Computed values

| formula | space group | theory | result |
|---|---|---|---|
| Ti4NbMn | C2/m | DFT (r2SCAN) | color coordinate L* 80; color coordinate a* 0.00; CIE b* -1; CIELAB chroma C* 1 |
| Ba2NiSbN | P4/mmm | r2SCAN+rVV10 | EFG V_zz (N) -3.94 ×10²¹ V/m²; EFG asymmetry (N) 0.00; magnitude of the N quadrupole coupling constant 1.95 MHz; highest N NQR frequency 1.46 MHz |
| Ba2Mg3Zn6 | Cmmm | DFT (r2SCAN) | imaginary part of the dielectric constant due to interband transitions at 0.5 eV 92; imaginary part of the dielectric constant due to interband transitions at 0.75 eV 56; imaginary part of the dielectric constant due to interband transitions at 1 eV 36; imaginary part of the dielectric constant due to interband transitions at 1.25 eV 26; imaginary part of the dielectric constant due to interband transitions at 1.5 eV 20; imaginary part of the dielectric constant due to interband transitions at 2 eV 11 |
| MnSeS | C2/m | r2SCAN+rVV10 | magnetization M 1.00 μB per atom |
| Sn(HF2)F3 | C2/c | r2SCAN+rVV10 | volume per atom 12.0 Å3/atom |
| Cs3TlCl6 | P21/c | r2SCAN+rVV10 | 5p-projected electron count per Cs site in the occupied bands 6.0; VBM-referenced center of mass of the occupied Cs 5p partial DOS -5.83 eV; 6s-projected electron count per Tl site in the occupied bands 1.0; VBM-referenced center of mass of the occupied Tl 6s partial DOS -5.27 eV; 6p-projected electron count per Tl site in the occupied bands 1.3; 3p-projected electron count per Cl site in the occupied bands 5.6 |
| MgPdPtCu | Pmmm | DFT (r2SCAN) | plasma energy ħω_p 6.45 eV; root-mean-square Fermi velocity 8.12 ×10⁵ m/s; λ × ρ_0 10.3 ×10⁻¹⁶ Ω m²; minimum plasma frequency 6.12 eV; maximum plasma energy ħω_p 6.79 eV; ρ_0λ along the best axis 9.76 ×10⁻¹⁶ Ω m² |
| C26H22Bi2Br6S4 | P-1 | r2SCAN+rVV10 shifted to the HSE06 gap | long-wavelength refractive index 2.15; electronic contribution to the dielectric constant 4.62; refractive index at 589 nm 2.39; long-wavelength refractive-index anisotropy 0.593; optical anisotropy Δn (589 nm) 0.953; optical absorption edge at 1 μm⁻¹ (direct transitions only) 2.76 eV |
| LaZnIn2 | Cmcm | DFT (r2SCAN) | 5s-projected electron count per In site in the occupied bands 1.2; centre of gravity of the occupied In 5s states with respect to the Fermi energy -5.73 eV; 5p-projected electron count per In site in the occupied bands 2.3; centre of gravity of the occupied In 5p states with respect to the Fermi energy -2.70 eV |
| Ni12Al3Sb | P4/mmm | DFT (r2SCAN) | density of states at the Fermi level 0.52 per eV per atom |
| Rb2Cr2NpS6 | C2/m | DFT (r2SCAN) | mean Bader charge on rubidium atoms 0.82 e; mean Bader charge on chromium atoms 1.41 e; mean Bader charge on neptunium atoms 2.01 e; mean Bader charge on sulfur atoms -1.08 e |
| MnRh4Zn5 | C2/m | DFT (r2SCAN) | elastic shear modulus 65.3 GPa; tensile modulus 174 GPa; Poisson coefficient 0.33; ρ 9.77 g/cm3; hydrostatic bulk modulus 170 GPa; universal anisotropy factor A_U 2.1 |